First-principles data

With DFT-LDA, we obtain for neutral zirconium on the bismuth site (site 2 of 2) in CaBi2ZrO6 (calcium bismuth zirconium oxide) (R3) (30-atom simulation cell) a total magnetic moment per cell of 1 Bohr magnetons. Calculations on neutral germanium on the nickel site in GeIn2NiO6 (R3) (40-atom simulation cell) with EV93 yield a total magnetic moment per cell of 6 Bohr magnetons and a maximum atom-resolved spin moment of 1.607 Bohr magnetons. Calculations on a neutral In vacancy (site 7 of 7) in In7AlAs5Sb3 (Pm) (32-atom cell) with HSE06 hybrid DFT (remark: doubtful) yield a total magnetic moment per cell of 0.001 Bohr magnetons and a maximum atom-resolved spin moment of 0.000 Bohr magnetons. With DFT (PBEsol), we obtain for yttrium-site molybdenum in M-yttrium orthoniobate (substitution level 1/4) a total magnetic moment per cell of 3 Bohr magnetons.